First-principles data

| crystal | symmetry | case | theory | remark | result |
|---|---|---|---|---|---|
| rhombohedral Pb3CdS2Se2 | R-3m, rhombohedral | - | r²SCAN | - | lattice parameter a 4.198 angstrom; c-axis length 41.27 angstrom |
| AcFBrI | R3m | sheet, 2 layers | HSE06+D3(BJ) | - | theoretical band-gap energy 4.5 eV |
| cubic K2VBr6(111) | Fm-3m, cubic | film thickness 5.9 Å | HISS | - | max. atomic spin moment ms 1.110 μ_B |
| tetragonal dichromium boride(101) | - | film thickness 11.4 Å | MVS | - | density of states within about 0.2 eV of the Fermi energy 0.919 states/eV per atom |
| orthorhombic PtGeTe | Pca21, orthorhombic | - | r²SCAN-L | doubtful: it includes the strain energy of another functional's geometry | E_f -0.4 eV atom⁻¹ |
| trigonal In3GaTe2Se2 | P3m1, trigonal | - | r²SCAN+D3(BJ) | - | theoretical widest DOS gap near the Fermi level EF 0.346 eV; theoretical ε(lowest unoccupied) − ε(highest occupied) 0.346 eV |
| Ti2NbWCu2 | P4mm | - | PET-OMat-S (machine-learned potential) | - | incompressibility 154 GPa |
| hexagonal SrHOI | P63mc, hexagonal | neutral iodine self-interstitial, 32-atom supercell, referenced to the pure elements | r²SCAN+rVV10 | - | defect formation enthalpy ΔHf 2.0 eV |
| monoclinic Sc2In2AlGa2N7 | Cm, monoclinic | - | TPSS | - | me* 0.20 mₑ |
| monoclinic Pb2As3O6Br | P21/m, monoclinic | substitutional sulfur on the bromine site, 1 of 4 replaced | HISS | - | theoretical ε(lowest unoccupied) − ε(highest occupied) 2.320 eV; cell spin magnetic moment 1 μ_B; max. atomic spin moment ms 0.828 μ_B |
| Sr2NiCu | P63/mmc | (10-10) surface, 10.8 Å film | r²SCAN | - | average nearest-neighbor distance ⟨dNN⟩ 2.698 angstrom; z_max − z_min of the slab's atomic positions 9.497 angstrom; minimum interatomic distance 2.331 angstrom |
| hexagonal TaW2MoP4(11-20) | P-6m2, hexagonal | film thickness 4.8 Å | HISS | - | vacuum work function 4.7 eV |